formula; symmetry; system; functional; remark; formation energy with the Fermi level at midgap [eV]
La6MoO12; R-3, no. 148; cerium replacing lanthanum (Ce_La), at the chemical potential limit most favorable to the defect; r2SCAN with HSE06 band edges; further charges may be stable; -0.70
ScTaO4 (scandium tantalate); Pnc2, no. 30; scandium vacancy (V_Sc), at the chemical potential limit most favorable to the defect; r2SCAN with HSE06 band edges; further charges may be stable; 2.60
Li2(OH)I; Pnma, no. 62; iodine vacancy (V_I), at the chemical potential limit most favorable to the defect; r2SCAN with HSE06 band edges; -; 1.49
Ba2Sn; Pnma, no. 62; tin vacancy (V_Sn), at the chemical potential limit most favorable to the defect; r2SCAN with HSE06 band edges; further charges may be stable; 0.13
Tb2S3 (terbium(III) sulfide); Pnma, no. 62; fluorine replacing sulfur (F_S), 4c site (0.27, 0.25, 0.2), most favorable growth conditions for this defect; r2SCAN with HSE06 band edges; -; -0.50
Hf3GeO8; P-43m, no. 215; nitrogen replacing oxygen (N_O), 4e (0.2, 0.2, 0.2), under optimal growth conditions for forming this defect; r2SCAN with HSE06 band edges; further charges may be stable; 1.80
SrCa2BiN; P4/mmm, no. 123; oxygen replacing nitrogen (O_N), at the chemical potential limit most favorable to the defect; r2SCAN+rVV10 with HSE06 band edges; -; -0.25
CuAu-ordered Ga0.5Al0.5N; -; carbon replacing nitrogen (C_N), at the chemical potential limit most favorable to the defect; r2SCAN with HSE06 band edges; -; 2.58